First-principles data

Li$_2$SrSnSe$_4$ (I$\bar{4}$2m, No. 121), neutral native lithium interstitial (Li$_\text{i}$), 32-atom cell, from the pure elements
functional: optPBE-vdW
remark: doubtful: it includes the strain energy of another functional's geometry
energy of formation: -0.09 eV

HfRhSn (P$\bar{6}$2c, No. 190), neutral tin monovacancy (VSn), 36-atom cell, from the pure elements
functional: PBEsol
energy of formation: 2.99 eV

Mg$_2$MnAu$_9$ (P4/mmm, No. 123), neutral antisite magnesium on the gold sublattice (MgAu) (site 1 of 4), 24-atom cell, from the pure elements
functional: PBEsol
energy of formation: -0.76 eV

BaSrTe2 (R-3m), neutral Te vacancy, 28-atom cell, from the pure elements
functional: WC
remark: doubtful: it includes the strain energy of another functional's geometry
energy of formation: 5.10 eV

Zn8S5SeTe2 (P3m1), neutral S vacancy (site 5 of 5), 64-atom cell, from the pure elements
functional: r²SCAN+D4
energy of formation: 4.19 eV

PdNb$_2$S$_2$Se$_4$ (C2/m, No. 12), neutral oxygen interstitial defect (O$_\text{i}$), 27-atom cell, from the pure elements
functional: SevenNet-l3i5 (machine-learned potential)
remark: doubtful: it includes the strain energy of another functional's geometry
energy of formation: -0.14 eV

PtPd$_4$InGe (P4/mmm, No. 123), neutral antisite palladium on the germanium sublattice (PdGe), 28-atom cell, from the pure elements
functional: PBEsol
energy of formation: 3.72 eV

CdZn$_6$S$_7$ (C2, No. 5), neutral sulfur monovacancy (VS) (site 1 of 4), 28-atom cell, from the pure elements
functional: LDA
remark: doubtful: it includes the strain energy of another functional's geometry
energy of formation: 4.41 eV

Ba$_4$AgGe (C2/c, No. 15), neutral antisite germanium on the silver sublattice (GeAg), 24-atom cell, from the pure elements
functional: r²SCAN
remark: doubtful: it includes the strain energy of another functional's geometry
energy of formation: -1.31 eV

HfZr2TaN4 (P3m1), neutral N vacancy (next to 3 Hf and 3 Zr), 32-atom cell, from the pure elements
functional: PET-OMat-S (machine-learned potential)
energy of formation: 3.50 eV

BaZnIn$_3$ (I4mm, No. 107), neutral antisite indium on the barium sublattice (InBa), 25-atom cell, from the pure elements
functional: HSE06
remark: doubtful: it includes the strain energy of another functional's geometry
energy of formation: 2.78 eV

CaMg$_4$Rh (Pmma, No. 51), neutral antisite magnesium on the calcium sublattice (MgCa), 24-atom cell, from the pure elements
functional: PET-OMAD-S (machine-learned potential)
energy of formation: 0.66 eV